Task: estimate the r2SCAN+rVV10 result for C₂₄H₄₀N₂O₁₂ (space group No. 2).
Answer: n(N 2p) per atom summed over filled states 3.5 and barycentre of the filled part of the N 2p band referenced to the valence band edge E_v -7.57 eV

Task: estimate the r2SCAN meta-GGA result for Ti₂FeRhSb₂ (space group No. 160).
Answer: n(Ti 3d) per atom summed over filled states 2.9, occupied Ti 3d band center relative to the Fermi level -1.76 eV, n(Fe 3d) per atom summed over filled states 6.9, occupied Fe 3d band center relative to the Fermi level -2.14 eV, n(Rh 4d) per atom summed over filled states 8.5 and occupied Rh 4d band center relative to the Fermi level -3.03 eV

Q: What does r2SCAN meta-GGA give for NiCu15 (space group P-6m2)?
A: The n(Ni 3d) per atom summed over filled states is 9.0, the occupied Ni 3d band center relative to the Fermi level is -1.41 eV, the n(Cu 3d) per atom summed over filled states is 9.8 and the occupied Cu 3d band center relative to the Fermi level is -2.97 eV.

Q: What does r2SCAN+U give for CaAcPuO₆ (space group No. 163)?
A: The n(Ac 6d) per atom summed over filled states is 0.9, the barycentre of the filled part of the Ac 6d band referenced to the valence band edge E_v is -2.38 eV, the n(Ac 5f) per atom summed over filled states is 0.4, the barycentre of the filled part of the Ac 5f band referenced to the valence band edge E_v is -1.72 eV, the n(Pu 6d) per atom summed over filled states is 1.6 and the barycentre of the filled part of the Pu 6d band referenced to the valence band edge E_v is -3.10 eV.